Computed values

* Pb2BiNbO6 (R3): N12-SX theoretical electronic band gap 3.3 eV
* Cu2ZnSnSeTe3 (Cm), biaxial ε∥ = +1%, (001) plane: HSE06 (remark: doubtful) theoretical electronic band gap 0.5 eV
* TiSiC2 (P-4m2), at 3 GPa: HSE06 theoretical electronic band gap 1.5 eV
* SrOs2O6 (P-31m): r2SCAN (remark: without LO-TO splitting) ω_max(Γ) 671 1/cm